{"compound": "Ti2W3", "space_group": "R-3m", "system": "+3% biaxial strain in the (0001) plane", "method": "DFT-r2SCAN", "lowest Γ-point phonon frequency excluding acoustic modes (imaginary reported as negative) [cm^-1]": 138.9}